{"compound": "Si3Ge3N8", "space_group": "R-3m", "method": "r2SCAN meta-GGA", "hole effective mass (harmonic mean over directions) [m₀]": 0.807}
{"compound": "trigonal YGa4ScN6", "space_group": "P3m1", "method": "DFT (PBEsol)", "m_e* [m₀]": 0.22}